We ran r²SCAN on As2 Mg1 (I4₁22, #98) and found that its calculated Eg (direct) is 1.177 eV.

We ran r2SCANh on Cu3Sc3SiSe8 (P-4) and found that its calculated Eg (direct) is 2.311 eV.